Calculations on monoclinic AlNbO₄ ([010] axis strained uniaxially by +0.75%) with evGW0@PBEsol yield a computed Eg of 6.17 eV. Calculations on FePdN2 (space group I-42d) with DFT-r2SCAN yield a computed Eg of 0.00 eV. Calculations on trigonal O₆SrW₂ (space group P3̄1m, trigonal) (constrained to the CaW₂O₆ lattice) with DFT-HSE06 yield a computed Eg of 0.00 eV. With DD-RSH-CAM, we obtain for Ta2SnO6 (space group C2/c) a computed Eg of 3.59 eV. With r2SCAN0, we obtain for orthorhombic As₄BGa₄Sb (space group Imm2, orthorhombic) a computed Eg of 1.40 eV. Calculations on Bi2Sb2Se3Te3 (space group Pm) with HSE12s yield a computed Eg of 0.00 eV. With LDA+SOC, we obtain for rhombohedral Fe₃IrSc₂ (space group R3̄m, rhombohedral) (moments aligned in the same direction) a computed Eg of 0.00 eV. With BEEF-vdW, we obtain for triclinic C₆H₂B₂Cl₂O₄ (space group P1̄, triclinic) a computed Eg of 3.51 eV. With DFT-r2SCAN, we obtain for rhombohedral Ga₄In₃N₇ (space group R3m, rhombohedral) a computed Eg of 0.52 eV. With DFT (LDA), we obtain for rhombohedral LuO₃Sc (space group R3m, rhombohedral) (constrained to the GaScO₃ lattice) a computed Eg of 2.79 eV. Calculations on Zr2PdS6 (space group P-1) with MS-B86bl yield a computed Eg of 0.90 eV. Calculations on cubic AlCo₇ (space group Fm3̄m, cubic) with WC yield a computed Eg of 0.00 eV. With HISS, we obtain for tetragonal AuPd₉Sn₂ (space group P4/mmm, tetragonal) a computed Eg of 0.00 eV. With BEEF-vdW, we obtain for monoclinic Co₂Ni₃Pt₂ (space group Cm, monoclinic) a computed Eg of 0.00 eV. With DFT-HSE06, we obtain for monoclinic Al₈C₂OS₇ (space group Cm, monoclinic) (+1.5% (010) biaxial strain, out-of-plane dimension fixed) a computed Eg of 3.08 eV. Calculations on cubic AgBaBiSr (space group F4̄3m, cubic) (+2% (111) biaxial strain, out-of-plane dimension fixed) with DFT-r2SCAN yield a computed Eg of 0.25 eV.